formula  symmetry  case  method  result
AuInSn2  #164  -  PET-MAD-S 1.6 (machine-learned potential)  Voigt–Reuss–Hill shear modulus 14.16 GPa; isotropic Young's modulus in the Voigt–Reuss–Hill (VRH) scheme 38.43 GPa; elastic stiffness coefficient c11 76.92 GPa; elastic stiffness coefficient c12 45.89 GPa; elastic stiffness coefficient c13 33.55 GPa; elastic stiffness coefficient c33 46.87 GPa
CuAu-ordered Ga2PAs  -  -  PET-OMAD-S+D3(BJ) (machine-learned potential)  Voigt–Reuss–Hill shear modulus 39.76 GPa; isotropic Young's modulus in the Voigt–Reuss–Hill (VRH) scheme 101.5 GPa; elastic stiffness coefficient c11 137.7 GPa; elastic stiffness coefficient c12 30.05 GPa; elastic stiffness coefficient c13 57.98 GPa; elastic stiffness coefficient c33 111.3 GPa
ZnSnPAs  #25  -  DFT-PBE  Voigt–Reuss–Hill shear modulus 34.21 GPa; isotropic Young's modulus in the Voigt–Reuss–Hill (VRH) scheme 85.99 GPa; Hill-averaged Poisson ratio 0.257; longitudinal acoustic velocity (polycrystalline average) 4.633 km s⁻¹; transverse wave speed cT in a polycrystalline solid 2.650 km s⁻¹; Debye temperature from elastic constants 300.9 K
Cd4HgTe5  R3m  -  Stillinger-Weber (force field)  Voigt–Reuss–Hill shear modulus 18.73 GPa; isotropic Young's modulus in the Voigt–Reuss–Hill (VRH) scheme 49.00 GPa; elastic stiffness coefficient c11 69.75 GPa; elastic stiffness coefficient c12 30.23 GPa; elastic stiffness coefficient c13 27.73 GPa; elastic stiffness coefficient c33 72.15 GPa
BeCo  #221  -  MACE-MPA-0 (machine-learned potential)  Voigt–Reuss–Hill shear modulus 101.2 GPa; isotropic Young's modulus in the Voigt–Reuss–Hill (VRH) scheme 253.4 GPa; elastic stiffness coefficient c11 301.9 GPa; elastic stiffness coefficient c12 103.7 GPa; elastic stiffness coefficient c44 102.7 GPa; Hill-averaged Poisson ratio 0.251
Fe4CoNi  Pm  -  MEAM (force field)  Voigt–Reuss–Hill shear modulus 67.71 GPa; isotropic Young's modulus in the Voigt–Reuss–Hill (VRH) scheme 181.3 GPa
ZrHfN2  P4/mmm  on the lattice of ZrTiN2  MACE-MPA-0 (machine-learned potential)  Voigt–Reuss–Hill shear modulus 162.4 GPa; isotropic Young's modulus in the Voigt–Reuss–Hill (VRH) scheme 428.6 GPa; elastic stiffness coefficient c11 593.0 GPa; elastic stiffness coefficient c12 359.5 GPa; elastic stiffness coefficient c13 229.2 GPa; elastic stiffness coefficient c33 750.4 GPa
WSeO6  #123  -  PET-OMat-S (machine-learned potential)  Voigt–Reuss–Hill shear modulus 111.6 GPa; isotropic Young's modulus in the Voigt–Reuss–Hill (VRH) scheme 266.9 GPa; elastic stiffness coefficient c11 452.0 GPa; elastic stiffness coefficient c12 10.75 GPa; elastic stiffness coefficient c13 -10.34 GPa; elastic stiffness coefficient c33 432.3 GPa
LaY  #187  -  MACE-MPA-0 (machine-learned potential)  Voigt–Reuss–Hill shear modulus 15.77 GPa; isotropic Young's modulus in the Voigt–Reuss–Hill (VRH) scheme 41.09 GPa; elastic stiffness coefficient c11 54.49 GPa; elastic stiffness coefficient c12 24.73 GPa; elastic stiffness coefficient c13 21.45 GPa; elastic stiffness coefficient c33 69.13 GPa
zinc tin trioxide  #160  -  MACE-MPA-0+D3(BJ) (machine-learned potential)  Voigt–Reuss–Hill shear modulus 37.16 GPa; isotropic Young's modulus in the Voigt–Reuss–Hill (VRH) scheme 103.6 GPa; elastic stiffness coefficient c11 223.6 GPa; elastic stiffness coefficient c12 156.2 GPa; elastic stiffness coefficient c13 137.6 GPa; elastic stiffness coefficient c33 177.2 GPa
InGa3TeSe3  #156  -  MACE-MPA-0+D3(BJ) (machine-learned potential)  Voigt–Reuss–Hill shear modulus 17.79 GPa; isotropic Young's modulus in the Voigt–Reuss–Hill (VRH) scheme 44.36 GPa; elastic stiffness coefficient c11 72.37 GPa; elastic stiffness coefficient c12 23.91 GPa; elastic stiffness coefficient c13 11.04 GPa; elastic stiffness coefficient c33 40.90 GPa
mercury(II) sulfate  #31  -  DFT-PBEsol  Voigt–Reuss–Hill shear modulus 19.35 GPa; isotropic Young's modulus in the Voigt–Reuss–Hill (VRH) scheme 52.74 GPa
Eu3GaO  #221  -  SevenNet-0 (machine-learned potential)  Voigt–Reuss–Hill shear modulus 26.66 GPa; isotropic Young's modulus in the Voigt–Reuss–Hill (VRH) scheme 69.58 GPa; elastic stiffness coefficient c11 104.0 GPa; elastic stiffness coefficient c12 37.29 GPa; elastic stiffness coefficient c44 22.93 GPa; Hill-averaged Poisson ratio 0.305
AgYOS  #25  -  SevenNet-0+D3(BJ) (machine-learned potential)  Voigt–Reuss–Hill shear modulus 25.29 GPa; isotropic Young's modulus in the Voigt–Reuss–Hill (VRH) scheme 68.58 GPa; Hill-averaged Poisson ratio 0.356; longitudinal acoustic velocity (polycrystalline average) 4.547 km s⁻¹; transverse wave speed cT in a polycrystalline solid 2.150 km s⁻¹; Debye temperature from elastic constants 271.9 K
YAu3  #221  -  PET-OMat-S (machine-learned potential)  Voigt–Reuss–Hill shear modulus 11.04 GPa; isotropic Young's modulus in the Voigt–Reuss–Hill (VRH) scheme 32.06 GPa; elastic stiffness coefficient c11 135.3 GPa; elastic stiffness coefficient c12 99.39 GPa; elastic stiffness coefficient c44 7.89 GPa; Hill-averaged Poisson ratio 0.452
Hg4SeTe3  P-43m  -  DFT-PBE  Voigt–Reuss–Hill shear modulus 12.38 GPa; isotropic Young's modulus in the Voigt–Reuss–Hill (VRH) scheme 33.30 GPa; elastic stiffness coefficient c11 45.43 GPa; elastic stiffness coefficient c12 30.95 GPa; elastic stiffness coefficient c44 17.74 GPa; Hill-averaged Poisson ratio 0.345